formula, symmetry, method, result
ScMg3, "P6_3/mmc, #194", OFR2, average volume per atom 22 A^3/atom
Nb5Fe, P4/mmm, PBEsol+DMFT, maximum PM-phase persistent d-shell moment 0.638 μ_B; maximum instantaneous local moment of a d shell 1.936 μ_B; quasiparticle mass enhancement 1.335